Within HISS, the Mn_Ti defect in rutile (TiO₂) (total spin moment of 4 μB in the -1 charge state and 5 μB in the -2 charge state) (remark: depends on the cell's size; the host also self-traps holes; such values missed their lab check) is found to have an emission linewidth at 0 K for hole capture by the -2 charge state of 0.65 eV.

Within DD-r2SCAN, Hf on Ga's site next to a vacancy of O in β-Ga2O3 (space group C2/m) (on the Ga site with 6 O neighbours at a mean 2.00 Å and the O site with 4 Ga neighbours at a mean 2.01 Å, net spin 1 μB at charge +2 and 0 μB at charge +1, in a metastable form at charge +2 and +1) (remark: one charge is never the lowest (negative U); the pair isn't bound at some charges; such values missed their lab check) is found to have a FWHM at 0 K of the luminescence from electron capture by a centre of charge +2 of 0.49 eV.

Within HSE06 hybrid DFT, a nearest-neighbor S_O–Hᵢ pair in alpha-quartz SiO₂ (space group P3₂21) (total magnetic moment 1 μB for q = 0 and 0 μB for q = -1, metastable configuration at q = 0) (remark: one charge is never the lowest (negative U); such values missed their lab check) is found to have a FWHM at 0 K of the luminescence from electron capture by a centre of charge 0 of 0.53 eV and an emission linewidth at 0 K for hole capture by the -1 charge state of 0.55 eV.

Nb on Al's site in alpha-Al2O3 (space group R-3c) (net spin 2 μB at charge 0 and 3 μB at charge -1) was studied in HISS (remark: such values missed their lab check), where its FWHM at 0 K of the luminescence from electron capture by a centre of charge 0 equals 0.74 eV and its emission linewidth at 0 K for hole capture by the -1 charge state equals 0.76 eV.